Calculations on Mg2Au6Al in P42/mnm with r²SCAN yield an average interband contribution to Im(ε) in the 800–2500 nm range of 68.